Relaxed structures from a DFT study of interstitial Ga near the interface of amorphous Al2O3 on amorphous InGa3Zn2O8

They can include metastable forms and reference structures, such as a clean host or a free molecule. Learned potentials proposed many of the starting structures, and made any amorphous part.

A periodic cell (Al52Ga31In10O158Zn20, net moment 1 μB), relaxed in r2SCAN:
271
Lattice="11 0 0 0 11 0 0 0 25.3497" pbc="T T T"
O 7.905 9.405 0.225
Ga 8.357 3.942 0.292
O 0.335 9.952 0.302
In 2.548 3.921 0.453
Zn 7.582 0.346 0.652
Zn 3.684 0.673 0.709
O 5.614 7.207 0.692
Ga 9.629 9.129 0.929
Ga 5.561 5.254 0.961
Ga 3.483 7.371 1.004
O 9.004 5.501 1.119
O 5.863 3.224 1.213
O 3.709 5.492 1.164
O 1.56 7.766 1.207
In 0.042 6.228 1.264
O 9.024 2.849 1.631
O 3.064 2.299 1.664
Zn 10.954 2.898 1.736
O 3.349 10.084 1.715
O 0.427 1.027 1.811
Zn 1.493 9.725 1.925
O 6.291 0.353 2.131
O 9.031 10.593 2.111
O 0.861 4.481 2.291
O 9.892 7.817 2.309
Ga 6.056 2.088 2.61
O 6.04 5.512 2.789
Zn 8.34 6.4 2.753
O 3.978 7.817 2.784
O 7.286 8.001 3.038
Ga 10.318 0.388 3.177
Zn 8.722 3.632 3.331
Ga 5.665 7.281 3.342
Ga 2.843 1.998 3.433
Ga 3.903 9.843 3.442
In 7.318 10.018 3.405
O 0.41 9.838 3.6
O 4.665 2.52 3.849
O 0.981 6.721 3.821
O 7.294 2.415 3.934
Zn 4.798 4.556 3.879
Ga 10.745 8.076 3.935
O 2.906 0.329 4.102
Ga 1.304 4.815 4.053
O 10.001 1.874 4.279
O 8.726 5.239 4.291
Zn 2.819 7.138 4.31
O 5.475 9.763 4.381
O 1.774 2.946 4.539
O 3.135 5.217 4.661
O 8.676 10.667 4.889
O 3.015 8.901 5.03
Zn 1.665 10.331 5.117
Ga 8.303 1.496 5.221
O 5.238 7.199 5.162
Ga 5.464 2.411 5.565
O 5.884 4.22 5.596
O 10.026 7.949 5.581
Zn 10.669 2.929 5.848
O 0.516 4.693 5.775
Ga 4.705 8.837 5.964
O 6.652 1.13 6.132
In 7.782 4.996 6.18
Zn 4.778 5.824 6.373
O 8.731 2.866 6.495
In 2.429 3.829 6.495
Zn 10.731 6.296 6.563
In 9.038 9.476 6.611
O 4.007 2.372 6.717
O 0.593 10.269 6.657
O 4.547 10.425 6.997
O 7 9.072 7.136
O 0.924 2.454 7.393
O 1.341 7.003 7.424
Ga 6.34 10.777 7.404
O 9.164 5.748 7.476
O 6.291 5.923 7.626
Zn 1.501 0.603 7.664
O 3.632 5.03 7.718
O 4.207 7.995 7.733
Ga 0.865 8.708 7.699
O 8.675 0.162 8.008
O 10.091 8.765 8.327
Ga 4.373 1.846 8.436
In 7.954 2.197 8.435
Zn 2.875 6.662 8.646
Ga 3.833 9.721 8.635
O 6.06 1.124 8.71
In 6.133 7.743 8.747
O 3.063 0.665 8.87
Ga 5.381 4.752 8.907
O 2.022 9.372 8.928
Ga 0.321 2.694 9.153
O 7.064 3.943 9.168
Zn 8.712 5.098 9.218
O 9.603 3.197 9.48
O 0.148 0.815 9.611
O 5.441 9.622 9.639
O 4.416 3.222 9.658
Ga 9.485 7.755 9.714
Ga 9.487 10.874 9.691
O 1.545 3.896 9.824
O 4.792 6.238 9.891
O 7.766 7.14 9.888
O 10.133 6.165 10.303
Zn 1.77 10.95 10.277
Zn 6.243 0.191 10.541
O 8.159 0.952 10.525
O 2.22 6.816 10.703
Ga 2.996 3.249 10.812
O 9.709 9.339 10.795
In 0.741 5.325 11.243
O 2.841 9.797 11.338
O 2.311 1.679 11.527
In 9.101 2.624 11.534
Ga 4.183 6.356 11.64
Zn 7.612 6.194 11.651
Ga 2.09 8.273 11.886
O 5.163 1.032 11.951
O 3.381 4.612 12.037
O 10.968 3.469 12.096
O 8.2 4.437 12.165
O 5.868 6.836 12.333
Zn 3.539 0.178 12.458
Ga 9.714 8.8 12.548
O 10.166 1.048 12.732
Ga 0.964 1.487 12.833
O 8.312 7.662 12.855
O 0.498 8.22 12.924
O 3.379 7.484 12.986
Ga 5.928 1.94 13.291
O 7.79 2.037 13.359
O 0.549 5.576 13.393
Ga 6.581 8.162 13.451
O 1.923 0.043 13.593
O 5.899 3.73 13.667
O 6.433 9.982 13.689
Al 7.784 4.019 13.823
Zn 4.007 4.2 13.766
Al 0.047 3.962 13.858
Ga 8.884 0.665 14.028
O 9.36 9.868 13.986
O 1.185 2.655 14.193
Al 0.613 7.048 14.306
O 9.472 3.713 14.661
Al 3.707 7.516 14.748
O 7.484 5.54 14.763
O 5.309 1.361 15.005
O 5.655 7.553 15.032
O 4.12 5.719 15.06
O 3.427 9.293 15.196
Al 2.207 10.593 15.235
Al 6.25 10.832 15.197
O 2.033 6.884 15.304
O 10.166 7.374 15.252
O 3.258 3.488 15.532
Al 9.437 9.03 15.545
Al 5.848 5.713 15.571
O 7.845 0.511 15.68
Al 8.654 6.477 15.764
Al 1.607 2.571 15.946
Al 2.482 5.205 15.905
O 0.805 4.312 15.964
O 7.995 8.154 15.965
O 2.548 1.061 16.142
Al 4.748 2.688 16.17
O 0.959 9.893 16.259
O 5.872 4.064 16.437
O 10.856 1.843 16.468
Al 9.912 3.567 16.488
O 5.742 9.82 16.499
Ga 10.397 10.967 16.57
Al 6.37 8.126 16.776
Al 4.109 9.38 16.841
O 9.058 5.177 16.903
O 8.208 2.85 17.031
O 6.737 6.3 17.143
O 4.356 7.699 17.212
Al 7.978 1.171 17.392
Al 7.381 4.403 17.377
O 2.741 5.358 17.639
O 4.492 2.009 17.739
O 3.095 10.28 17.828
O 1.798 2.715 17.896
Al 2.872 1.116 18.034
Al 1.39 9.64 18.037
O 6.641 0.578 18.324
O 10.427 3.56 18.302
Al 3.123 6.976 18.254
O 1.675 7.939 18.284
O 9.477 0.709 18.355
Al 1.382 4.434 18.448
O 6.923 8.524 18.441
Al 0.124 1.936 18.499
O 10.581 9.195 18.52
O 1.076 0.351 18.615
O 0.275 5.797 18.602
Al 7.388 6.85 18.936
Al 9.613 5.126 18.98
O 9.141 6.925 19.035
Al 10.948 7.485 19.027
O 7.656 4.816 19.088
Al 5.311 1.591 19.29
Al 6.494 10.053 19.396
Al 9.585 10.268 19.489
O 4.856 9.354 19.719
O 3.553 1.011 19.77
O 3.648 6.803 19.896
O 6.125 6.459 20.12
O 6.166 2.912 20.199
O 2.018 4.351 20.172
O 0.584 2.008 20.267
O 8.064 10.034 20.256
Al 1.081 0.273 20.542
O 5.878 0.465 20.627
Al 6.302 4.707 20.561
O 2.154 9.804 20.558
O 9.931 4.818 20.711
Al 5.072 7.845 20.718
Al 3.886 10.479 20.717
O 0.327 7.509 20.764
O 10.495 10.555 20.917
Al 3.1 5.547 20.962
Al 1.446 3.087 21.299
O 4.533 4.612 21.421
Al 6.764 1.748 21.585
Al 0.201 5.863 21.631
Al 1.841 8.223 21.6
O 6.397 8.574 21.701
O 3.699 8.334 21.911
O 8.434 2.421 21.973
Al 7.718 9.627 21.962
Al 9.011 4.288 22.143
O 7.333 4.936 22.063
O 1.954 6.318 22.051
O 1.168 0.503 22.322
O 2.823 2.521 22.305
O 0.529 4.03 22.437
O 4.043 10.986 22.504
Al 4.293 3.42 22.698
Al 10.74 10.296 22.69
O 7.171 0.166 22.814
O 9.228 9.119 22.782
O 5.777 2.495 22.879
O 9.901 6.018 22.875
Al 2.64 0.895 23.096
O 0.946 8.934 23.074
Al 6.676 5.834 23.449
O 5.099 6.455 23.357
Al 4.324 7.983 23.503
Al 5.511 10.852 23.537
Al 8.812 1.773 23.591
Al 9.355 7.516 23.589
O 10.121 0.61 23.96
O 9.378 3.638 23.961
Al 0.142 4.021 24.119
O 7.684 7.159 24.068
O 5.486 9.2 24.186
O 4.165 3.538 24.454
O 2.992 8.056 24.646
O 2.226 0.6 24.743
Al 5.808 2.632 24.784
O 6.734 4.641 24.828
Al 1.177 8.447 24.808
O 5.229 0.906 24.918
O 7.627 1.991 24.897
O 1.017 5.234 25.006
O 10.396 7.757 25.003
O 0.645 2.659 25.13
Al 6.68 8.242 25.092
Al 0.535 0.807 25.302

A periodic cell (Al52Ga31In10O158Zn20, net moment 1 μB), relaxed in r2SCAN:
271
Lattice="11 0 0 0 11 0 0 0 25.3497" pbc="T T T"
O 7.878 9.414 0.217
Ga 8.342 3.919 0.279
O 0.297 9.958 0.307
In 2.511 3.932 0.467
Zn 7.562 0.355 0.677
Zn 3.63 0.676 0.699
O 5.594 7.231 0.678
Ga 9.599 9.13 0.924
Ga 5.537 5.27 0.963
Ga 3.461 7.389 1.005
O 8.988 5.483 1.116
O 5.819 3.226 1.218
O 3.685 5.509 1.156
O 1.538 7.774 1.2
In 0.02 6.228 1.256
O 8.995 2.833 1.633
O 3.031 2.299 1.666
Zn 10.927 2.895 1.737
O 3.327 10.072 1.699
O 0.394 1.022 1.811
Zn 1.463 9.746 1.923
O 8.999 10.589 2.118
O 6.268 0.35 2.152
O 0.851 4.472 2.283
O 9.867 7.815 2.298
Ga 6.03 2.09 2.612
Zn 8.318 6.397 2.742
O 6.014 5.522 2.789
O 3.957 7.814 2.792
O 7.269 7.997 3.05
Ga 10.289 0.387 3.18
Zn 8.702 3.634 3.324
Ga 2.825 1.996 3.437
Ga 5.645 7.288 3.363
Ga 3.881 9.829 3.43
In 7.299 10.012 3.428
O 0.386 9.839 3.599
O 0.946 6.708 3.805
O 7.269 2.422 3.94
O 4.643 2.525 3.853
Zn 4.781 4.565 3.89
Ga 10.717 8.074 3.926
O 2.893 0.319 4.088
Ga 1.279 4.801 4.052
O 9.986 1.881 4.279
O 8.709 5.238 4.285
Zn 2.78 7.123 4.307
O 5.446 9.727 4.382
O 1.754 2.935 4.547
O 3.109 5.209 4.667
O 8.673 10.671 4.895
O 2.973 8.887 5.024
Zn 1.645 10.34 5.111
Ga 8.29 1.498 5.213
O 5.21 7.177 5.18
Ga 5.461 2.413 5.56
O 5.876 4.222 5.598
O 9.994 7.955 5.567
O 0.499 4.687 5.774
Zn 10.662 2.921 5.865
Ga 4.644 8.804 5.962
O 6.635 1.109 6.116
In 7.785 4.984 6.178
Zn 4.782 5.809 6.412
O 8.716 2.852 6.497
In 2.423 3.842 6.501
Zn 10.723 6.314 6.54
In 9.081 9.515 6.643
O 4.001 2.378 6.71
O 0.59 10.253 6.661
O 4.508 10.388 6.986
O 7.04 9.094 7.163
O 0.929 2.465 7.411
O 1.379 6.988 7.352
Ga 6.289 10.755 7.376
O 9.184 5.708 7.47
O 6.312 5.897 7.643
Zn 1.454 0.592 7.701
Ga 0.896 8.682 7.682
O 3.639 5.019 7.761
O 4.211 7.961 7.755
O 8.796 0.171 8.069
O 10.129 8.67 8.286
Ga 4.36 1.844 8.425
In 7.97 2.154 8.434
O 6.05 1.107 8.684
Zn 2.851 6.639 8.66
In 6.159 7.74 8.74
Ga 3.826 9.696 8.652
O 3.067 0.645 8.861
Ga 5.424 4.732 8.948
O 2.021 9.338 8.946
Ga 0.349 2.679 9.185
O 7.1 3.907 9.195
Zn 8.738 5.063 9.205
O 9.622 3.16 9.493
O 0.219 0.796 9.596
O 5.448 9.614 9.619
O 4.447 3.193 9.672
Ga 9.519 7.743 9.704
Ga 9.531 10.912 9.798
O 1.58 3.866 9.876
O 7.797 7.165 9.877
O 4.937 6.221 9.967
O 10.116 6.137 10.336
Zn 1.826 10.934 10.306
Zn 6.194 0.191 10.526
O 8.1 0.924 10.544
O 2.251 6.761 10.634
O 9.774 9.309 10.798
Ga 3.053 3.243 10.862
In 0.749 5.295 11.228
O 2.969 9.783 11.304
In 9.052 2.637 11.54
O 2.341 1.677 11.563
Zn 7.713 6.237 11.626
Ga 4.385 6.337 11.718
Ga 2.263 8.218 11.802
O 5.211 0.932 12.075
O 10.919 3.401 12.132
O 3.569 4.593 12.053
O 8.2 4.461 12.197
O 10.139 0.834 12.339
O 6.034 6.941 12.398
Zn 3.506 0.184 12.521
Ga 9.954 8.706 12.541
Ga 0.868 1.416 12.762
O 0.682 8.082 12.826
O 8.491 7.656 12.867
O 3.497 7.449 12.984
Ga 6.038 1.896 13.349
O 0.689 5.47 13.332
O 7.893 1.855 13.358
Ga 8.74 0.208 13.46
Ga 6.838 8.193 13.548
O 1.83 10.953 13.515
O 6.047 3.685 13.747
Zn 4.169 4.221 13.792
Al 0.06 3.93 13.908
Al 7.827 4.165 13.882
O 7.033 10.158 13.855
O 9.79 9.791 14.011
O 1.056 2.508 14.189
Al 0.771 6.946 14.22
O 9.443 3.831 14.703
O 7.533 5.668 14.83
Al 3.776 7.544 14.811
O 4.264 5.757 15.038
O 5.436 1.401 15.098
O 5.86 7.699 15.091
O 3.508 9.355 15.087
O 10.36 7.257 15.185
Al 2.089 10.465 15.165
O 2.135 6.826 15.258
Al 6.482 10.976 15.394
O 3.293 3.466 15.478
Al 5.913 5.879 15.68
Al 10.068 9.037 15.665
O 0.835 4.32 15.833
Al 8.83 6.547 15.752
Al 1.531 2.543 15.911
Al 2.536 5.165 15.87
O 0.864 9.461 16.007
O 7.931 0.643 16.094
O 2.329 0.966 16.08
O 8.378 8.271 16.068
Al 4.806 2.766 16.203
Ga 9.866 0.323 16.371
O 10.712 1.997 16.48
Al 9.842 3.638 16.537
O 5.864 4.197 16.525
O 5.816 9.841 16.513
Al 6.738 8.308 16.79
Al 4.152 9.38 16.778
O 9.07 5.27 16.971
O 4.142 7.658 17.008
O 8.154 2.991 17.198
O 6.778 6.457 17.22
Al 7.366 4.552 17.45
O 2.67 5.341 17.611
Al 7.846 1.37 17.72
O 4.41 1.997 17.701
O 2.979 10.227 17.655
O 1.751 2.697 17.829
Al 1.226 9.621 17.818
Al 2.778 1.057 17.945
Al 2.996 6.999 18.177
O 10.462 3.627 18.328
O 1.575 7.987 18.328
O 9.421 0.84 18.433
Al 1.324 4.424 18.448
O 10.44 9.176 18.402
O 1.008 0.301 18.542
O 6.509 0.616 18.484
Al 0.082 1.932 18.462
O 6.984 8.616 18.529
O 0.266 5.841 18.665
Al 9.61 5.171 19.036
Al 7.377 6.917 19.034
Al 10.904 7.531 19.082
O 7.617 4.892 19.163
O 9.121 6.95 19.164
Al 5.169 1.595 19.313
Al 9.576 10.32 19.438
O 4.737 9.387 19.619
Al 6.439 10.038 19.604
O 3.436 0.984 19.713
O 3.599 6.804 19.805
O 2.006 4.32 20.149
O 0.584 1.988 20.217
O 6.093 2.923 20.187
O 6.074 6.505 20.168
O 8.082 10.286 20.299
Al 1.096 0.254 20.485
Al 6.252 4.735 20.577
Al 4.976 7.882 20.624
O 2.161 9.809 20.625
O 5.7 0.487 20.733
O 9.915 4.797 20.745
Al 3.855 10.505 20.724
O 0.282 7.54 20.814
Al 3.069 5.553 20.901
O 10.538 10.479 20.859
Al 1.422 3.062 21.282
O 4.497 4.636 21.419
O 6.387 8.8 21.403
Al 6.69 1.785 21.576
Al 0.185 5.861 21.646
Al 1.82 8.238 21.598
O 3.703 8.294 21.889
O 8.372 2.423 21.954
O 1.944 6.319 22.015
Al 7.745 9.715 21.951
O 7.301 4.935 22.069
Al 8.969 4.264 22.152
O 1.116 0.55 22.289
O 2.814 2.511 22.285
O 0.541 4.022 22.438
O 3.973 10.96 22.541
Al 10.743 10.307 22.649
Al 4.248 3.449 22.706
O 7.173 0.218 22.849
O 9.214 9.131 22.762
O 5.735 2.52 22.893
O 9.893 6.014 22.894
Al 2.585 0.898 23.091
O 0.94 8.956 23.083
O 5.106 6.466 23.357
Al 6.667 5.824 23.464
Al 4.295 7.969 23.494
Al 5.473 10.872 23.523
Al 8.713 1.704 23.559
Al 9.35 7.526 23.571
O 10.074 0.598 23.937
O 9.341 3.626 23.942
O 7.665 7.183 24.022
Al 0.107 4.013 24.108
O 5.51 9.187 24.085
O 4.123 3.55 24.463
O 2.977 8.074 24.644
O 2.171 0.604 24.738
Al 5.76 2.633 24.797
O 6.714 4.652 24.847
Al 1.154 8.465 24.812
O 5.192 0.901 24.922
O 7.586 1.999 24.908
O 0.984 5.228 25
O 10.372 7.766 24.996
O 0.595 2.658 25.134
Al 6.664 8.25 25.066
Al 0.48 0.811 25.293

A periodic cell (Al52Ga31In10O158Zn20, charge +1), relaxed in r2SCAN:
271
Lattice="11 0 0 0 11 0 0 0 25.3497" pbc="T T T"
Ga 8.37 3.877 0.251
O 7.895 9.402 0.27
O 0.319 9.945 0.32
In 2.52 3.921 0.479
Zn 7.601 0.354 0.707
Zn 3.644 0.681 0.701
O 5.631 7.22 0.799
Ga 9.626 9.105 0.946
Ga 5.548 5.234 0.974
Ga 3.465 7.366 1.029
O 5.838 3.184 1.245
O 9.011 5.424 1.159
O 3.701 5.491 1.195
O 1.545 7.75 1.221
In 0.027 6.199 1.252
O 8.972 2.777 1.645
O 3.069 2.304 1.694
Zn 10.912 2.902 1.721
O 3.368 10.084 1.72
O 0.436 1.036 1.786
Zn 1.515 9.708 1.908
O 6.317 0.32 2.169
O 9.045 10.554 2.177
O 0.857 4.46 2.319
O 9.902 7.784 2.321
Ga 6.037 2.045 2.632
Zn 8.352 6.388 2.74
O 6.05 5.47 2.801
O 3.964 7.822 2.822
Ga 10.384 0.369 3.142
O 7.306 7.975 3.09
Zn 8.642 3.612 3.294
Ga 5.67 7.25 3.289
Ga 3.925 9.83 3.447
Ga 2.867 1.981 3.457
In 7.356 9.986 3.455
O 0.442 9.816 3.598
O 4.687 2.484 3.912
Zn 4.832 4.527 3.918
O 1.031 6.716 3.861
Ga 10.771 8.053 3.933
O 7.261 2.329 4.026
O 2.916 0.308 4.109
Ga 1.344 4.815 4.068
O 10.051 1.793 4.288
O 8.747 5.196 4.261
Zn 2.855 7.129 4.395
O 5.497 9.807 4.405
O 1.808 2.922 4.579
O 3.179 5.191 4.703
O 8.635 10.629 5.03
O 5.293 7.194 5.148
O 3.058 8.905 5.085
Zn 1.68 10.311 5.116
Ga 8.385 1.466 5.245
Ga 5.582 2.385 5.599
O 5.949 4.21 5.613
O 10.032 7.936 5.566
Zn 10.798 2.898 5.79
O 0.587 4.682 5.792
Ga 4.774 8.839 5.95
In 7.846 4.99 6.14
O 6.807 1.219 6.426
Zn 4.857 5.85 6.408
O 8.871 2.858 6.457
In 2.522 3.807 6.513
Zn 10.786 6.3 6.535
In 9.15 9.482 6.713
O 0.613 10.23 6.661
O 4.141 2.363 6.782
O 4.689 10.393 7.036
O 1.465 6.968 7.315
O 7.145 9.064 7.261
O 1.011 2.449 7.396
O 9.242 5.666 7.436
Ga 6.437 10.717 7.618
Zn 1.49 0.565 7.706
O 6.385 5.854 7.657
O 4.303 7.926 7.7
Ga 0.963 8.656 7.659
O 3.718 5.015 7.757
O 10.204 8.563 8.241
In 7.982 2.161 8.283
O 8.75 0.161 8.42
Ga 4.471 1.754 8.488
Zn 2.922 6.655 8.618
Ga 3.88 9.652 8.606
O 3.132 0.581 8.847
In 6.22 7.686 8.76
O 6.139 1.035 8.949
Ga 5.443 4.687 8.927
O 2.104 9.257 8.931
Ga 0.381 2.611 9.16
O 7.145 3.855 9.201
Zn 8.713 5.115 9.168
O 0.313 0.728 9.472
O 9.618 3.042 9.459
O 5.426 9.493 9.644
O 4.473 3.171 9.673
Ga 9.673 7.685 9.715
O 1.578 3.843 9.849
O 7.923 7.121 9.83
O 5.005 6.168 9.965
Ga 9.597 10.885 10.133
O 10.253 6.038 10.233
Zn 1.859 10.871 10.271
O 2.371 6.797 10.677
Ga 3.061 3.219 10.826
O 10.182 9.158 10.79
Zn 6.124 10.923 10.759
In 0.867 5.301 11.236
O 7.995 10.772 11.227
O 2.943 9.783 11.37
O 2.304 1.691 11.523
In 9.054 2.918 11.469
Zn 7.573 6.383 11.608
Ga 4.263 6.399 11.651
O 10.13 0.914 11.836
Ga 2.208 8.251 11.898
O 3.468 4.608 12.02
O 5.059 0.936 12.122
O 10.939 3.439 12.132
O 8.198 4.671 12.174
O 5.905 7.124 12.298
Ga 9.919 8.667 12.545
Zn 3.365 0.22 12.591
Ga 0.766 1.509 12.63
O 8.384 7.731 12.839
O 7.756 2.018 12.891
O 0.651 8.079 12.921
Ga 8.58 0.23 12.983
O 3.412 7.415 13.046
Ga 5.958 1.979 13.276
O 0.659 5.489 13.332
Ga 6.718 8.318 13.498
O 1.617 10.995 13.459
O 5.972 3.777 13.693
Zn 4.085 4.292 13.77
Al 7.754 4.259 13.814
O 6.891 10.207 13.831
Al 0.039 3.959 13.917
O 9.675 9.84 13.921
O 1.006 2.508 14.155
Al 0.687 6.927 14.278
O 9.373 3.785 14.643
O 7.474 5.722 14.791
Al 3.676 7.553 14.853
Ga 9.567 1.234 15.06
O 5.602 1.508 15.107
O 4.192 5.771 15.075
O 5.765 7.735 15.053
O 3.24 9.364 15.072
Al 1.855 10.534 15.121
O 10.241 7.276 15.193
O 2.04 6.824 15.322
Al 6.545 0.006 15.395
O 3.249 3.473 15.463
Al 9.875 9.05 15.511
Al 5.867 5.903 15.658
O 0.75 4.324 15.798
Al 8.679 6.607 15.818
Al 1.483 2.536 15.898
Al 2.494 5.163 15.89
O 2.293 0.972 16.046
O 8.272 8.382 16.026
O 0.452 9.79 16.026
O 8.126 0.355 16.147
Al 4.798 2.793 16.183
O 10.642 1.992 16.417
O 5.681 9.918 16.441
Al 9.875 3.692 16.534
O 5.844 4.23 16.515
Al 6.595 8.374 16.724
Al 4.01 9.457 16.695
O 9.018 5.255 16.924
O 4.069 7.726 16.962
O 8.153 2.912 17.068
O 6.802 6.527 17.132
Al 7.369 4.46 17.417
O 2.612 5.361 17.62
Al 8.021 1.272 17.672
O 4.371 2.006 17.66
O 2.866 10.233 17.663
O 1.685 2.7 17.8
Al 1.057 9.7 17.812
Al 2.725 1.071 17.952
Al 2.91 7.055 18.145
O 1.455 8.024 18.185
O 10.42 3.629 18.317
O 6.546 0.671 18.384
O 6.899 8.667 18.449
O 10.344 9.23 18.431
Al 10.987 1.9 18.496
Al 1.287 4.421 18.48
O 0.975 0.335 18.591
O 9.406 0.935 18.679
O 0.223 5.839 18.691
Al 7.329 6.967 18.94
Al 10.842 7.557 19.047
O 7.593 4.887 19.108
Al 9.56 5.175 19.058
O 9.07 6.962 19.096
Al 5.18 1.639 19.251
Al 6.437 10.15 19.462
Al 9.528 10.358 19.506
O 3.474 0.999 19.688
O 4.794 9.434 19.702
O 3.531 6.877 19.774
O 6.038 3.008 20.136
O 2.012 4.326 20.145
O 6.04 6.541 20.083
O 0.588 2.013 20.244
O 8.011 10.118 20.305
Al 1.051 0.27 20.525
Al 6.228 4.802 20.555
O 2.151 9.829 20.633
O 5.792 0.562 20.679
Al 4.979 7.91 20.668
Al 3.831 10.539 20.719
O 9.862 4.799 20.757
O 0.266 7.572 20.77
Al 3.042 5.598 20.875
O 10.497 10.497 20.918
Al 1.425 3.087 21.298
O 4.479 4.711 21.433
Al 6.648 1.92 21.501
Al 0.147 5.891 21.622
Al 1.804 8.237 21.593
O 6.319 8.636 21.674
O 3.673 8.257 21.917
O 8.333 2.406 21.99
O 1.902 6.332 21.991
Al 7.697 9.604 21.973
O 7.274 4.96 22.061
Al 8.95 4.267 22.198
O 1.125 0.536 22.325
O 2.821 2.531 22.295
O 0.529 4.048 22.434
O 4.011 10.976 22.519
Al 4.238 3.502 22.718
Al 10.734 10.273 22.682
O 9.199 9.103 22.784
O 7.211 0.138 22.914
O 5.725 2.555 22.876
O 9.884 6.069 22.864
Al 2.609 0.909 23.093
O 0.934 8.931 23.095
Al 8.544 1.419 23.48
Al 6.663 5.82 23.496
O 5.086 6.436 23.5
Al 4.306 7.963 23.514
Al 9.333 7.522 23.608
Al 5.481 10.838 23.551
O 10.044 0.54 23.941
O 9.339 3.769 23.966
Al 0.103 4.021 24.104
O 7.664 7.158 24.104
O 5.471 9.187 24.202
O 4.129 3.555 24.482
O 2.191 0.614 24.741
O 2.982 8.059 24.671
Al 5.773 2.639 24.796
Al 1.164 8.438 24.818
O 5.193 0.914 24.911
O 7.602 1.97 24.891
O 6.709 4.612 24.863
O 1.009 5.215 25.012
O 10.378 7.749 25.024
O 0.579 2.654 25.128
Al 6.661 8.24 25.131
Al 0.487 0.806 25.272
